1. tetragonal (P4mm) PbTiO3(001) sandwiched between short-circuited Pt(001) electrodes, 17 cation planes thick, ending in PbO, fcc Pt strained to fit the film, abrupt single-domain model, with Sr in place of all the outermost cations at its top interface, polarized toward the top interface: TASK on r2SCAN+rVV10 geometries (remark: not checked against measurements; carriers spilled into the film in r2SCAN+rVV10, so barriers and fields reflect a pinned band edge, not the interface) out-of-plane electric field in the film (negative if it opposes the polarization) -5.1 MV/cm
2. a shorted capacitor of wurtzite Al0.67Sc0.33N (0001) between N-ended ZrN(111) electrodes, 8 cation planes thick, ordered alloy with zigzag chains of the rarer cation, rock-salt ZrN strained to fit the film, abrupt single-domain model: PBEsol in Quantum ESPRESSO on r2SCAN+rVV10 geometries (remark: not checked against measurements; an electrode reconstructed) out-of-plane electric field in the film (negative if it opposes the polarization) -4.0 MV/cm
3. a shorted capacitor of polar (Pca21) Hf0.5Zr0.5O2 (001) between W(110) electrodes, 10 cation planes thick, ordered alloy, bcc W strained to fit the film, abrupt single-domain model, polarization counted from cubic fluorite: TASK on r2SCAN+rVV10 geometries (remark: not checked against measurements) out-of-plane electric field in the film (negative if it opposes the polarization) 1.8 MV/cm
4. ferroelectric o-phase (Pca21) Hf0.5Zr0.5O2 (001) layer between two grounded Mo (110) contacts, 8 cation planes thick, ordered alloy, bcc Mo strained to fit the film, abrupt single-domain model, polarization counted from cubic fluorite, with Nb in place of all the outermost cations and 1/2 O added for each outermost cation at its top interface, polarized toward the top interface: PBEsol on r2SCAN+rVV10 geometries (remark: not checked against measurements) out-of-plane electric field in the film (negative if it opposes the polarization) -0.1 MV/cm